Computed values

[GGA-PBEsol] Co2Al3Si (Pn-3m): volume = 14.1 Å3/atom